1. monoclinic calcium metavanadate in C2/m, Re_V, 16.7% Re: DFT-HSE06 (remark: doubtful) net spin moment of the cell 2 μB
2. rhombohedral In₄Se₃S in R3m, Pb_In (site 1 of 4), 1 in 16: HSE06+D3(BJ) (remark: doubtful) net spin moment of the cell 0.500 μB, largest spin moment on one atom 0.076 μB
3. Sc2ZrCoCu2Al3 in Amm2, (010) surface, 22.6 Å film: DFT (LDA) density of states within about 0.2 eV of the Fermi level 0.952 states/eV per atom
4. tetragonal Ti₆RuFe in I4/mmm, (100)-oriented surface, 10.6 Å film: DFT-HSE06 calculated band gap 0.0 eV
5. ScSe2 in C2/m, (001) surface, 5.2 Å film: HISS electron affinity 3.8 eV
6. orthorhombic InGa₂P₂Sb in Imm2, (100)-oriented surface, 8.1 Å film: DFT-PBEsol surface energy 0.6 J/m2
7. wolframite-type MgMoO4 in P2/c, Ta substituting for Mo, 1 in 4: DFT-PBEsol net spin moment of the cell 1 μB, largest spin moment on one atom 0.144 μB
8. GaAlSe3, Sn substituting for Ga in a sheet, 1 in 6: DFT-PBEsol ionization energy 5.6 eV